Calculations on fluorine substituting for oxygen in amorphous InGaZnO$_4$ generated with a cooling rate of 3 K/ps (O site, original bond lengths 1.98 Å (Zn) and 2.15, 2.17, 2.19 Å (In)) with HISS (remark: a learned potential made the glass; not checked against measurements; one site in one model) yield a transition level below conduction band (+1/-1) of -0.92 eV.